Calculated properties

The model's 46 Sn atoms bonded to six O in the rutile SnO2 in a stack of amorphous SiO2 on rutile SnO2(101) was studied in PBEsol on HSE06 geometries (remark: atoms' shifts narrowly missed their lab check; one small model of the interface), where its mean initial-state Sn 3d binding-energy shift (relative to the mean line inside the rutile SnO2) equals 0.02 eV, its lowest initial-state Sn 3d binding-energy shift (relative to the mean line inside the rutile SnO2) equals -0.63 eV and its highest initial-state Sn 3d binding-energy shift (relative to the mean line inside the rutile SnO2) equals 0.57 eV.